{"compound": "Mg4Sc5Ni", "space_group": "P4/mmm", "system": "(101) surface, 12.6 Å film", "method": "r2SCAN", "density of states within about 0.2 eV of the Fermi level [states/eV per atom]": 0.853, "largest spin moment on one atom [μB]": 0.636}
{"compound": "PtTe2", "space_group": "P63mc", "system": "sheet, 2 layers", "method": "rev-vdW-DF2", "density of states within about 0.2 eV of the Fermi level [states/eV per atom]": 0.326}